{"formula": "bare Ru(0001)", "case": "reaction Ru(EtCp)2 → C14H17Ru* + H* (by C-H scission; Ru(EtCp)2 = bis(ethylcyclopentadienyl)ruthenium) at a full inhibitor layer of p-toluidine (bound by toluidine → C7H8N* + ½ H2; 1.9 per nm²), 1.57 nm² cell, gas at 10 Pa", "xc": "transition-state theory on r2SCAN+rVV10", "remark": "not checked against measurements; assumes that the H is carried off; with estimated vibrations", "log10 of the net turnover frequency in s⁻¹ at 150 °C, neglecting competing reactions": -7.5, "log10 of the net turnover frequency in s⁻¹ at 250 °C, neglecting competing reactions": -6.4, "log10 of the net turnover frequency in s⁻¹ at 350 °C, neglecting competing reactions": -5.6}
{"formula": "H/Ge(100)-(2×1) at one H per dimer atom", "case": "MoOCl4 adsorbed, 1.28 nm² surface unit cell", "xc": "transition-state theory on optB88-vdW//r2SCAN+rVV10", "remark": "not checked against measurements; an electron probably moves on adsorption", "Arrhenius activation energy for molecular desorption (250 °C) [eV]": 1.02, "log10 of the molecular desorption rate constant in s⁻¹ at 150 °C": 4.0, "log10 of the molecular desorption rate constant in s⁻¹ at 250 °C": 6.4, "log10 of the molecular desorption rate constant in s⁻¹ at 350 °C": 8.0, "log10 of the molecular desorption rate constant in s⁻¹ at 450 °C": 9.1}
{"formula": "clean (100) surface of TiN", "case": "reaction RuCpEt(CO)2 → Ru(C5H5)Et(CO)* + CO* (RuCpEt(CO)2 = dicarbonyl(cyclopentadienyl)(ethyl)ruthenium) at a full inhibitor layer of acetylacetone (enol) (bound by Hacac → C5H7O2* + ½ H2; 3.4 per nm²), less one molecule per cell,, 1.78 nm² surface unit cell", "xc": "r2SCAN+rVV10", "remark": "an unconfirmed saddle", "QTAIM charge of the reacting Ti atom at the transition state [e]": 1.86, "QTAIM charge of the reacting Ru atom at the transition state [e]": 0.83, "QTAIM charge of the reacting C atom at the transition state [e]": 0.82}
{"formula": "AlN(0001), with NH2 on three in four of the top Al atoms and NH3 on the rest, carrying the product of Mo(cht)(CO)3 → Mo(cht)(CO)2* + CO", "case": "reaction Mo(cht)(CO)2* + H2 → Mo(cht)(CO)2(H2) (which leaves the surface), 1.00 nm² cell", "xc": "rev-vdW-DF2//r2SCAN+rVV10", "remark": "not checked against measurements; the polar slab has an unscreened field", "reaction energy from the separated reactants to the separated products [eV]": 0.38}
{"formula": "amorphous Si3N4 with 4.3 NH2 and 4.3 NH per nm², carrying the product of N-H* + Ru(cymene)(chd) → N-Ru(cymene)(chd·H)*", "case": "H2 adsorbed, 1.16 nm² surface unit cell", "xc": "r2SCAN+rVV10", "remark": "one patch of a glass that a learned potential made; the reference surface relaxed to a lower form; the slab has a lower form", "Δμ per cell on adsorption (positive for positive end outward) [e Å]": -0.02, "shift in the adsorption energy due to zero-point vibrations [eV]": 0.09, "ΔS_ads^harm at 250 °C, 1 bar [J/(mol K)]": -93}
{"formula": "wurtzite CoO(0001) with 5.7 bridging OH per nm² (a model of cobalt's native oxide)", "case": "reaction Ru(tmm)(CO)3 → Ru(tmm)(CO)2* + CO (Ru(tmm)(CO)3 = tricarbonyl(trimethylenemethane)ruthenium) at a full inhibitor layer of aniline (bound by aniline + OH* → C6H6N* + H2O; 3.6 per nm²), 1.40 nm² cell", "xc": "r2SCAN+rVV10", "remark": "not checked against measurements; from a constrained structure, not a true saddle", "apparent barrier (transition state vs. separated reactants) [eV]": 1.80, "transition-state energy relative to the adsorbed state [eV]": 2.49, "ΔE_TS, inhibited minus uninhibited surface, each at its best site [eV]": 1.11}
{"formula": "bare cubic-phase TaN(100) with a distortion", "case": "reaction MoCl5 → MoCl4* + Cl*, 1.54 nm² surface unit cell", "xc": "rev-vdW-DF2//r2SCAN+rVV10", "remark": "r2SCAN+rVV10 missed its lab check on barriers; from a constrained structure, not a true saddle; includes a rearrangement of the surface; its electronic state is in doubt; the ideal slab's distortion is peculiar to this cell", "transition-state energy relative to the adsorbed state [eV]": 0.47}
{"formula": "amorphous MoO3 slab with a surface OH density of 4.1 per nm², modeling the native oxide on molybdenum", "case": "reaction O-H* + MoO2Cl2 → O-MoO2Cl* + HCl at a full inhibitor layer of pyridine (bound by pyridine → C5H4N* + H*; 2.0 per nm²), less one molecule per cell,, at a gas pressure of 10 Pa, in a 1.46 nm² simulation cell", "xc": "transition-state theory on optB88-vdW//r2SCAN+rVV10", "remark": "not checked against measurements; a structure isn't fully relaxed; one patch of a glass that a learned potential made; with estimated vibrations", "Arrhenius desorption energy E_des of the gaseous product, T = 400 °C [eV]": 0.56, "log10 of the rate coefficient for desorption of the gaseous product in s⁻¹ at 400 °C": 12.6}
{"formula": "hydroxylated m-ZrO2(-111) with 4.5 × 10¹⁴ bridging OH/cm²", "case": "reaction MoO2(acac)2 → MoO2(acac)* + acac* (MoO2(acac)2 = bis(acetylacetonato)dioxomolybdenum), 1.33 nm² surface unit cell", "xc": "HSE06-D3(BJ)//r2SCAN+rVV10", "remark": "r2SCAN+rVV10 missed its lab check on barriers; a lower path may exist; includes a rearrangement of the surface; the saddle may be that of another motion", "transition-state energy relative to the adsorbed state [eV]": 0.86}
{"formula": "clean tungsten (110) surface", "case": "reaction Mo(cht)(CO)3 → Mo(cht)(CO)2* + CO* (Mo(cht)(CO)3 = tricarbonyl(cycloheptatriene)molybdenum) at a full inhibitor layer of ethanol (bound by EtOH → C2H5O* + ½ H2; 6.7 per nm²), less one molecule per cell,, 1.48 nm² surface unit cell", "xc": "r2SCAN+rVV10", "remark": "not checked against measurements; a higher saddle may lie on the way; a spectator ligand has slipped on or left its metal; from a constrained structure, not a true saddle; the reference layer relaxed to a lower form", "apparent barrier (transition state vs. separated reactants) [eV]": 1.60, "transition-state energy relative to the adsorbed state [eV]": 2.14, "ΔE_TS, inhibited minus uninhibited surface, each at its best site [eV]": 7.68}
{"formula": "bare Ir(111)", "case": "reaction C4H9S* → C4H8 + SH* at a full inhibitor layer of butanethiol (bound by BuSH → C4H9S* + ½ H2; 5.7 per nm²), 1.59 nm² cell", "xc": "r2SCAN+rVV10", "newly formed H-S bond length in the product [Å]": 1.36}
{"formula": "clean molybdenum (110) surface", "case": "MoO2Cl2 adsorbed on a full inhibitor layer of CF3C2H4SH (bound by CF3C2H4SH → C3H4SF3* + ½ H2; 5.9 per nm²), less one molecule per cell,, 1.54 nm² surface unit cell", "xc": "r2SCAN+rVV10", "remark": "not checked against measurements; it binds more strongly between the inhibitors; the reference layer relaxed to a lower form", "molecular adsorption energy (negative if bound) [eV]": -0.46}
{"formula": "amorphous HfO2 slab terminated by 6.7 F per nm²", "case": "reaction [C4H9S]* + Ru(tmm)(CO)3 → [C4H9S]Ru(tmm)(CO)2* + CO (Ru(tmm)(CO)3 = tricarbonyl(trimethylenemethane)ruthenium) at a full inhibitor layer of butanethiol (bound by BuSH + F* → C4H9S* + HF; 4.2 per nm²), less one molecule per cell,, at a gas pressure of 10 Pa, in a 1.19 nm² simulation cell", "xc": "transition-state theory on r2SCAN+rVV10", "remark": "not checked against measurements; an unconfirmed saddle; one patch of a glass that a learned potential made; the slab has a lower form; with estimated vibrations", "log10 of the first-order pre-exponential factor for reaction of the adsorbed species in s⁻¹ at 250 °C": 12.7, "base-10 logarithm of the unimolecular rate constant from the adsorbed state in s⁻¹ at 250 °C": -6.5}
{"formula": "amorphous Al2O3 with 7.2 F per nm²", "case": "reaction F* + HfCl4 → Cl* + HfFCl3 at a full inhibitor layer of aniline (bound by aniline → aniline*; 0.9 per nm²), 1.11 nm² cell", "xc": "optB88-vdW//r2SCAN+rVV10", "remark": "not checked against measurements; one patch of a glass that a learned potential made; the slab has a lower form", "apparent barrier (transition state vs. separated reactants) [eV]": -1.11, "transition-state energy relative to the adsorbed state [eV]": 0.25, "ΔE_TS, inhibited minus uninhibited surface, each at its best site [eV]": -0.40, "reaction energy from the separated reactants to the separated products [eV]": 0.00}
{"formula": "clean copper (111) surface", "case": "reaction HfCp(NMe2)3 → C11H22HfN3* + H* (by C-H scission; HfCp(NMe2)3 = (cyclopentadienyl)tris(dimethylamido)hafnium) at a full inhibitor layer of thiophene (bound by thiophene → C4H3S* + ½ H2; 4.7 per nm²), less one molecule per cell,, 1.48 nm² surface unit cell", "xc": "r2SCAN+rVV10", "remark": "not checked against measurements; a product has no bond to the surface, and might desorb", "reaction energy from the separated reactants to the adsorbed products [eV]": -0.01}
{"formula": "Si0.5Ge0.5(100) with Si-OH and Ge-H on every dimer, zigzagging between the two sides of the row", "case": "reaction Ge-H* + Ru(tmm)(CO)3 → Ge-Ru(CO)3(tmm·H)* (Ru(tmm)(CO)3 = tricarbonyl(trimethylenemethane)ruthenium) at a full inhibitor layer of (dimethylamino)trimethylsilane (bound by SiMe3(NMe2) + H* → SiC3H9* + C2H7N; 3.3 per nm²), 1.22 nm² surface unit cell", "xc": "ωB97M-V//r2SCAN+rVV10", "remark": "not checked against measurements; a structure isn't fully relaxed; from a constrained structure, not a true saddle; one random arrangement of the alloy", "apparent barrier (transition state vs. separated reactants) [eV]": 3.98, "transition-state energy relative to the adsorbed state [eV]": 4.52}